First-principles data

Zr_Hf-O_i in ferroelectric orthorhombic HfO2 (charge -1, spin 1/2, about C1 symmetry, nucleus: O with 3 Hf at 2.03 to 2.18 Å, 2.37 Å from the atom with the most spin) was studied in HSE (remark: this charge is never the stable one; the electron may be partly the host's own), where its ¹⁷O A-tensor eigenvalue of smallest magnitude equals -0.80 MHz, its oxygen-17 hyperfine interaction tensor eigenvalue with the middle absolute value equals -0.95 MHz, its ¹⁷O A-tensor eigenvalue of largest magnitude equals -10.3 MHz and its core-polarisation term of the isotropic ¹⁷O HFCC equals 2.32 MHz.
Within harmonic transition-state theory on RPBE//rev-vdW-DF2, the surface reaction HCOOH_ads → CHOH_ads + O_ads on Mo(110) with 4.5 × 10¹⁴ cm⁻² of preadsorbed N(CH3)2 (periodic surface cell of 1.12 square nanometres) (remark: the layer rearranges into a higher form than its reference, and a lower one may exist; the reactant is unbound in this method, so this means little) is found to have a log10 k_fwd (s⁻¹) at 200 °C of 9.5, a log10 k_fwd (s⁻¹) at 300 °C of 10.1 and a log10 k_fwd (s⁻¹) at 400 °C of 10.6.
Within transition-state theory with Eckart tunneling on PBE0-D3(BJ)//ωB97X-D3(BJ), the exchange reaction SiH3N(CH3)2(g) + TiCl4(g) → SiH2ClN(CH3)2(g) + TiHCl3(g) (remark: not checked against measurements) is found to have a log₁₀[k_∞(100 °C)/(cm³ molec⁻¹ s⁻¹)] of -22.2, a log₁₀[k_∞(200 °C)/(cm³ molec⁻¹ s⁻¹)] of -20.9, a log₁₀[k_∞(300 °C)/(cm³ molec⁻¹ s⁻¹)] of -20.1 and a log₁₀[k_∞(400 °C)/(cm³ molec⁻¹ s⁻¹)] of -19.4.
A Si atom (in Br3Si; bonded to 3 Br, and to Ti of the surface) of reacted SiBr4 (split into Br3Si (on Ti) and Br (on Ti)) on clean TiN(100) surface (areal coverage of 0.86 per square nanometer) was studied in r²SCAN ΔSCF on r²SCAN+rVV10 geometries (remark: its lab check passed, but had no case like this; other products may be lower), where its Si 2p3/2 binding energy (referenced to the Fermi level, calibrated to one measured line) equals 101.65 eV.
the cleavage of the Si–Ge bond by aqueous OH⁻ in the Si(GeH3)(OH)2-GeH3 cluster model of SiGe (4 added explicit waters, c(etchant) = 1 mol/L, along the associative path) was studied in ωB97M-V/C-PCM//B3LYP-D4 (remark: this method missed its lab check; in ωB97M-V/SMD it lies below a neighboring minimum, so is no barrier from that side), where its ΔG of TS2 vs. separated reactants (Si–Ge cleavage, 25 °C) equals -10.5 kJ/mol.
Within transition-state theory on RPBE with PBEsol's prefactor, Co/Zr(0001) (single adatom, B step, triangular microfacet) (remark: the same calculation in r2SCAN+rVV10 missed its lab check on barriers; the program warned about an electronic state; functionals disagree on its spin; the slab's magnetism may be an artefact; the prefactor is assumed, and may be tenfold off) is found to have a push-out rate per path for descending the step at 25 °C of 2e+07 s⁻¹, a push-out rate per path for descending the step at 100 °C of 2.4e+08 s⁻¹, a push-out rate per path for descending the step at 250 °C of 4.1e+09 s⁻¹ and a push-out rate per path for descending the step at 400 °C of 1.9e+10 s⁻¹.
The reaction SiH2Cl* → SiHCl* + H* (decomposition of an adsorbed fragment; the group's H moves to a surface Ge atom that is bonded to its site, and its Si atom bonds to a surface Ge atom that is bonded to its site) at neighbouring atoms of two dimers in one row (Ge-SiH2Cl and Ge-Cl) on clean Ge(001)-(2×1) apart from the reaction site (2.56 nm² simulation cell) was studied in rev-vdW-DF2//r²SCAN+rVV10 (remark: not checked against measurements; a state with two lone dangling bonds may have a lower, spin-polarized form; the reference surface relaxed to a lower form), where its net energy change on reaction, ΔE equals 0.51 eV.
Within r²SCAN+rVV10 with HSE06 band edges, In on Al's site in Al2SbAs (space group P-4m2) (an ordered alloy) is found to have an only stable charge state q of 0.00 e.
Within BEEF-vdW on rev-vdW-DF2 geometries, an ordered monolayer of the amine C12H27N (R-NH2 → RNH2*, R = dodecyl) on pristine ZrN(100) (packing density 3.18 molecules/nm², 1 per supercell) (remark: not checked against measurements) is found to have an energy change per molecule on reaction of the gas with the uncoated surface (negative if energy is released) of -1.38 eV and a work function of the unfunctionalized surface of 2.71 eV.
the reaction Ni(CH2CHCH2)(Cp)* → Ni(cyclo[CCHCHCHCH])(CH2CHCH2)* + H* on Al/Ni-terminated NiAl(110) precovered with 4.3 C2H5 per nm² (periodic surface cell of 0.94 square nanometres) was studied in rev-vdW-DF2 (remark: the layer rearranges into a higher form than its reference, and a lower one may exist), where its d(C–H) at the transition state for the bond being cleaved equals 1.68 Å, its ν_imag of the transition state (magnitude, slab frozen) equals 788 cm⁻¹, its Bader charge on the adsorbate in the transition state (net) equals -0.40 e and its E_ZPE(TS) − E_ZPE(IS) equals -0.16 eV.
A Zn atom (bonded to 4 O; 2.10 Å from the defect) at an O vacancy (charge +2; the missing O was bonded to 2 Ga and 2 Zn; nearest metals Zn at 2.1 Å, Ga at 2.5 Å, Zn at 2.5 Å, Ga at 3.3 Å and Ga at 3.3 Å) in amorphous In-Ga-Zn oxide (In:Ga:Zn = 1:3:6) was studied in LAK on r²SCAN geometries (remark: such values missed their lab check; a learned potential made the glass; includes a lasting rearrangement of the glass; the sign means little, as η is near 1), where its ⁶⁷Zn NMR quadrupolar coupling parameter C_Q equals 23.9 MHz.
calcium and silicon co-doped AlN, hexagonal BN-like polymorph with planarity enforced, 16.7% and 16.7% of cation sites respectively (in-plane lattice fixed to that of wurtzite (0001) at +3% biaxial strain, one Al32Ca8Si8N48 special quasirandom structure) was studied in r²SCAN+rVV10, where its effective number of nearest neighbors of Al equals 3.9, its mean bond length around Al equals 1.901 Å, its effective number of nearest neighbors of Ca equals 4.7, its mean bond length around Ca equals 2.208 Å, its effective number of nearest neighbors of Si equals 3.6 and its mean bond length around Si equals 1.769 Å.
an isolated Co atom adsorbed on 1L-WS2 at +1.5% biaxial strain was studied in GGA-PBEsol (remark: the same calculation in r2SCAN+rVV10 missed its lab check on metal adatoms), where its ΔE_ads from the free atom (negative = exothermic) equals -3.208 eV.
An In atom (with a share of the trapped electrons; neighbours O at 2.12, 2.16 and 2.18 Å; H at 2.01 Å; nearest metal Zn at 2.68 Å; 1.53 Å from the defect) at an O vacancy holding one H (charge -1; as H on metal; the missing O was bonded to 1 In and 3 Zn; nearest metals In at 1.5 Å, Zn at 1.8 Å, Zn at 1.9 Å, Zn at 2.2 Å and In at 3.3 Å) in amorphous In-Zn oxide (In:Zn = 1:3) was studied in r²SCAN (remark: a learned potential made the glass; it may ionize in a larger cell; metals trap two of the electrons, and in HSE06 such forms are almost never as stable as charge +1), where its increase in s-electron count within the atomic sphere relative to the same atom without the defect equals 0.07.
Within ωB97M(2) with measured sublimation enthalpies and rev-vdW-DF2's formation energy of the solid, the reaction TiF4(g) + 37/12 SiH3CH3(g) → TiSi2(s) + 1/3 SiF3CH3(g) + 3/4 SiF4(g) + 13/4 H2(g) + 11/4 CH4(g) (remark: the same calculation in ωB97M-V missed its lab check) is found to have a ΔH_rxn(298 K) of -2.89 eV.
Nb on Zr's site in ZrO2 (space group P42/nmc) was studied in r²SCAN (remark: this charge state isn't settled), where its Q_Bader(Nb), q = -3 equals 1.62 e.
Within HSE, Ga_Al-Vac_Al in θ-Al2O3 (charge -2, spin 1/2, on the Al site with 4 O at a mean 1.77 Å and the Al site with 4 O at a mean 1.77 Å, about C1 symmetry, nucleus: O with 4 Al at 1.80 to 2.04 Å, 2.6 Å from the atom with the most spin) is found to have a site-projected net spin of p character (PAW sphere) of 0.028 electrons.
Within ωB97M-V/SMD//B3LYP-D4, the first intermediate of W–O bond scission in WO2(OH)-OWO2OH (WO3 cluster model) by H3PO4 in water (no further explicit waters, etchant at 1 mol/L, a path on which the metal first binds the new group; at this point: with the bond whole and a new group other than water on the metal) is found to have a Wiberg bond order (WBO) of the tungsten–oxygen bond to the leaving group of 0.72, a central W atomic charge (IAO) of 2.12 e and an intrinsic atomic orbital (IAO) charge of the departing oxygen of -0.79 e.
Within HSE, an O vacancy with added NH near the interface of SiO2 on the polar faces of 4H-SiC (0.7 Å into the amorphous SiO2 from interface 2, the C face (000-1) of 4H-SiC against SiO2) (remark: one site in one model; its rebonding leaves an atom further out short of a bond; this method missed its lab check) is found to have an isotropic C-13 HFC of the atom with the most spin, q = -1 of 62.1 MHz.
Within HSE, polar Pca2₁ Hf0.5Zr0.5O2 with cation-site fractions of 6.25% Mg and 12.5% Nb (no applied stress, one SQS realization with cell contents Hf13Zr13Nb4Mg2O64) (remark: not checked against measurements) is found to have a bulk modulus (Voigt–Reuss–Hill average) of 183 GPa and a shear modulus G (VRH) of 102 GPa.
An unsupported nanowire of diameter 0.77 nm with its axis along [010], made of orthorhombic Al1 Cu3 (space group Pmmn) (stoichiometry Al5Cu15, 20 atoms per cell along the wire, b longer than a, T = 300 K, current ∥ wire axis) was studied in r²SCAN (remark: not checked against measurements), where its G_ball (ΔE_F = -0.2 eV) equals 5.57 G₀, its G_ball (ΔE_F = -0.1 eV) equals 5.36 G₀, its G_ball (ΔE_F = +0.1 eV) equals 6.07 G₀ and its G_ball (ΔE_F = +0.2 eV) equals 6.40 G₀.
Within r²SCAN on HSE06 geometries, the Pd_C defect in cubic C (space group Fd-3m) (charge 0, spin 1, about C3v symmetry, nucleus: C with 3 C at 1.50 to 1.51 Å and 1 Pd at 1.85 Å, 1.85 Å from the atom with the most spin) (remark: in a test radical the isotropic part was over 25% off the all-electron value) is found to have a ¹³C Fermi contact term a of -6.31 MHz and a dipolar part of the ¹³C hyperfine interaction, (A∥ − A_iso)/2 of -1.80 MHz.
the polar Pca2₁ phase of ZrO2 doped with C on 3.12% of anion sites and compensated by vacancies on 3.12% of O sites (fully relaxed (zero stress), Zr32C2O60 supercell, single ferroelectric domain, Voigt axes 1 ∥ long lattice vector and 3 ∥ P counted from fluorite) was studied in GGA-PBEsol (remark: not checked against measurements), where its elastic constant C11 equals 346 GPa, its elastic constant C22 equals 383 GPa, its elastic constant C33 equals 380 GPa, its elastic constant C23 equals 134 GPa, its elastic constant C13 equals 115 GPa and its elastic constant C12 equals 141 GPa.
Within rev-vdW-DF2//r²SCAN+rVV10, the etch step CHF3(g) → CHF2 (on 1 O and 1 Ru) + F (on 1 Ru) (CHF3 breaking its C-F bond) on bare RuO2(110) (1.18 nm² cell) (remark: not checked against measurements; its electronic state is in doubt; r2SCAN+rVV10's magnetism here may be an artefact) is found to have an E_a from the adsorbed state of 1.49 eV, an energy of the TS referenced to the separated reactants of 0.90 eV, a reverse activation energy of 2.66 eV and a highest overall barrier between any state and a later state on the energy profile of 1.49 eV.